Calculated properties

When a (010)-oriented SnSi2Ge3 surface (Imm2) (6.1 Å film, hydrogen-capped) is calculated with GGA-PBE, the E_vac − E_CBM is 3.35 eV.
Experimentally, TiO2 (rutile, P42/mnm) has an electron affinity of 3.9 eV (approximate). We ran SCAN on a (010)-oriented alpha-PbO2-type titanium dioxide surface (11.2 Å film) and found that its E_vac − E_CBM is 4.51 eV.
When a sheet of BiSb3Se2Te4 is calculated with r2SCAN meta-GGA, the E_vac − E_CBM is 4.27 eV.
As measured, Ta2O5 (phase not stated) has an electron affinity of 3.3 eV. When the (010) surface plane of Ta2O5 (tantalum pentoxide) (Cmmm) (13.1 Å film) is calculated with PBE0@PBE, the E_vac − E_CBM is 3.78 eV.
We ran GGA-PBE on a (11-20)-oriented CuPt-ordered Ga0.5Al0.5As surface (6.1 Å film) and found that its E_vac − E_CBM is 4.84 eV.
We ran PBE+D3 on a (11-20)-oriented ordered ZnS0.5Te0.5 surface (R3m) (8.2 Å film) and found that its E_vac − E_CBM is 3.29 eV.
When a (110) film of Cs2PtBr6 (cesium hexabromoplatinate) (about 8 Å thick (on the ordered crystal's own axes), with I for the outermost Br) is calculated with TPSS, the E_vac − E_CBM is 4.67 eV.
We ran revPBE on the (100) surface of Pb5Se3Te2 (C2/m) (12.9 Å film) and found that its E_vac − E_CBM is 3.67 eV.